Formula	Space group	Theory	Remark	Calculated bandgap [eV]
LiVN2	Pna21	HSE06	-	2.33
monoclinic PdPtF8	C2, #5	r2SCAN	-	1.07
triclinic W9O25Cl4	P-1, #2	r2SCAN	-	2.11
monoclinic SbAsTe2I2	Cm, #8	HSE06	-	1.10
monoclinic BiTh3Se4Br	Pm, #6	HSEsol	-	0.15
tetragonal LiTlSnTe2	P4/nmm, #129	HSE06	-	0.88
hexagonal HfI3	P-62m, #189	HSE06	-	1.03
tetragonal CsCoFeO4	I-4, #82	r2SCAN	-	1.33
tetragonal GdCo4B4	P42/n, #86	r2SCAN	-	0.00
rhombohedral HoOCl	R-3m, #166	HSE06	4f levels left out	5.86
Li2GdBiI6	P21/m	r²SCAN+D4	-	0.90
triclinic NiCo2FeSe8	P-1, #2	r²SCAN+rVV10	-	0.00
monoclinic Cs2HgOBr2	C2/m, #12	HSE06	-	3.77
monoclinic Ga4HfO8	C2/m, #12	HSE06	-	4.73
tetragonal CsWF4	P4/mmm, #123	r²SCAN+U	-	3.20
PdSnF6	Fm-3m	r2SCAN	-	1.69